Within r2SCAN, rhombohedral AgAuSn (R-3m) is found to have a DOS near EF (about ±0.2 eV) of 0.294 states/eV per atom, an isotropically averaged Drude plasma energy of 5.633 eV, an ωp (basal plane) of 6.108 eV, a c-axis Drude plasma frequency of 4.538 eV, a product of resistivity and electron mean free path, averaged over directions of 15.25 10⁻¹⁶ Ω m² and an in-plane ρλ product of 13.05 10⁻¹⁶ Ω m². orthorhombic TiV2TaC4 (Pmm2) was studied in r2SCAN, where its DOS near EF (about ±0.2 eV) equals 0.407 states/eV per atom. tetragonal Ta3Cu2 (I4/mmm) (lattice fixed to that of V3Cu2) was studied in PBEsol, where its DOS near EF (about ±0.2 eV) equals 0.511 states/eV per atom. Within r2SCAN+D3(BJ), EuGe2-type barium disilicide ((0001) in-plane biaxial strain of -0.75%) is found to have a DOS near EF (about ±0.2 eV) of 0.295 states/eV per atom, an avg. Fermi velocity vF of 5.929 10⁵ m/s, an E_strain of 1.232 meV/atom and a half-trace of the in-plane stress tensor (compression negative) of -1.089 GPa. Within WC, Mo2CuAl5 (P4/mmm) is found to have a DOS near EF (about ±0.2 eV) of 0.132 states/eV per atom. Within PBEsol+SOC, tetragonal LaIn2Al2 (I4/mmm) is found to have a DOS near EF (about ±0.2 eV) of 0.547 states/eV per atom. Within LDA, hexagonal RhIn (P63/mmc) (lattice fixed to that of PdIn) is found to have a DOS near EF (about ±0.2 eV) of 0.956 states/eV per atom. Within BLYP, rhombohedral In4NP3 (R3m) ((0001) in-plane biaxial strain of +2%) (remark: doubtful: the average over energy may be far from the value at the Fermi level itself, and can even change the other way) is found to have a DOS near EF (about ±0.2 eV) of 0.057 states/eV per atom. tetragonal FeRh2In (P4/mmm) (pressurized to 9 GPa) was studied in vdW-DF2, where its DOS near EF (about ±0.2 eV) equals 0.780 states/eV per atom, its avg. Fermi velocity vF equals 2.485 10⁵ m/s, its spin polarization P close to the Fermi level equals -66.93 % and its highest spin moment of any atom equals 3.182 μB. Within r2SCAN-L, Ag2Al (Fm-3m) is found to have a DOS near EF (about ±0.2 eV) of 0.408 states/eV per atom and an avg. Fermi velocity vF of 11.48 10⁵ m/s. tetragonal ScTiInAl (I4/mmm) was studied in PBEsol, where its DOS near EF (about ±0.2 eV) equals 0.804 states/eV per atom, its spin polarization P close to the Fermi level equals -6.70 %, its arithmetic mean of the Voigt and Reuss shear moduli equals 57.20 GPa, its aggregate Young's modulus Y (VRH) equals 141.8 GPa, its elastic constant C11 equals 147.1 GPa and its elastic constant C12 equals 56.91 GPa. Within LDA, monoclinic iron chromium sulfide (C2/m) (pressurized to 12 GPa) is found to have a DOS near EF (about ±0.2 eV) of 0.534 states/eV per atom.